Calculated properties

| Compound | Space group | Method | Single-axis r.m.s. atomic displacement √⟨u²⟩ of Sn at T = 298 K (r2SCAN meta-GGA) [Å] |
|---|---|---|---|
| orthorhombic F2MgO2Sn | Pca21 | r2SCAN, harmonic | 0.059 |